DFT results

When BaMn₂Sn₂ in I4/mmm (+2.25% shear deformation between [100] and [001]) is calculated with DFT-r2SCAN, the electronic DOS in a window of about ±0.2 eV centered on the Fermi energy is 0.217 states/eV per atom, the highest spin moment of any atom is 4.256 μ_B, the E(ε) − E(0) is 1.179 meV atom⁻¹ and the τ is 0.653 GPa. We ran r2SCAN+SOC on SrCu₄P₂ in R3̄m (lattice parameters set to BaCu₄P₂ values) and found that its electronic DOS in a window of about ±0.2 eV centered on the Fermi energy is 0.223 states/eV per atom. When Pd₂AuCu₃ in P4/mmm is calculated with DFT-r2SCAN, the electronic DOS in a window of about ±0.2 eV centered on the Fermi energy is 0.241 states/eV per atom. We ran AM05 on TaTiMo₂ in C2/m and found that its electronic DOS in a window of about ±0.2 eV centered on the Fermi energy is 1.096 states/eV per atom and its average v_F is 4.602 10⁵ m/s. We ran DFT-r2SCAN on TiRhAl2 in P-6m2 (on the lattice of TiAgAl2) and found that its electronic DOS in a window of about ±0.2 eV centered on the Fermi energy is 0.799 states/eV per atom and its average v_F is 3.155 10⁵ m/s. We ran DFT-HSE06 on W3Mo3Rh2 in P-4m2 (remark: doubtful) and found that its electronic DOS in a window of about ±0.2 eV centered on the Fermi energy is 0.794 states/eV per atom. We ran HISS+SOC on Mg3Pt2ZnSi2 in P3m1 and found that its electronic DOS in a window of about ±0.2 eV centered on the Fermi energy is 0.172 states/eV per atom. When LaIrGaN in P4/nmm is calculated with BEEF-vdW, the electronic DOS in a window of about ±0.2 eV centered on the Fermi energy is 0.406 states/eV per atom. We ran DFT-r2SCAN on Zr3IrAu2Zn3 in P-62m (remark: doubtful: the average over energy may be far from the value at the Fermi level itself, and can even change the other way) and found that its electronic DOS in a window of about ±0.2 eV centered on the Fermi energy is 0.583 states/eV per atom. We ran r2SCAN+rVV10 on MoP2 in Cmc21 and found that its electronic DOS in a window of about ±0.2 eV centered on the Fermi energy is 0.159 states/eV per atom. We ran DFT (LDA) on ScSi (scandium monosilicide) in Cmcm (lattice parameters set to YSi values) and found that its electronic DOS in a window of about ±0.2 eV centered on the Fermi energy is 0.645 states/eV per atom and its average v_F is 3.552 10⁵ m/s. We ran DFT-HSE06 on A15 V₃Au in Pm3̄n and found that its electronic DOS in a window of about ±0.2 eV centered on the Fermi energy is 0.754 states/eV per atom. When CaCd2GeSi in I4mm (on the lattice of CaAg2GeSi) is calculated with OFR2, the electronic DOS in a window of about ±0.2 eV centered on the Fermi energy is 0.372 states/eV per atom. When Au₃SeF₂ in Immm is calculated with MS-PBEl, the electronic DOS in a window of about ±0.2 eV centered on the Fermi energy is 0.218 states/eV per atom. When HfAu₄Ga in Cmmm is calculated with HSE03, the electronic DOS in a window of about ±0.2 eV centered on the Fermi energy is 0.197 states/eV per atom. When Ti₂TaNbC₄ in Pmmm is calculated with DFT-HSE06, the electronic DOS in a window of about ±0.2 eV centered on the Fermi energy is 0.213 states/eV per atom.